When rhombohedral GeSb2SeTe3 (R3m) is calculated with WC, the computed lowest direct band-gap energy E_dir is 0.303 eV.

We ran HSE06@PBE on alpha-Ga2O3 (+1.5% [1-100] uniaxial strain) and found that its computed lowest direct band-gap energy E_dir is 4.486 eV. Experiment gives unstrained Ga2O3 (α (corundum), R-3c) a smallest direct gap of 5.3 eV.

We ran PET-OMat-S (machine-learned potential) on tetragonal zinc selenide (Zn3Se2) (P4mm) (remark: without LO-TO splitting) and found that its maximum zone-center phonon frequency (no LO-TO splitting) is 241 cm^-1.

We ran PBE+D3(BJ) on CuAlNBr (R3m) and found that its lattice parameter a is 3.461 angstrom, its cell parameter along the c axis is 19.11 angstrom, its mass per unit volume is 4.634 g/cm^3 and its ⟨d_NN⟩ is 2.050 angstrom.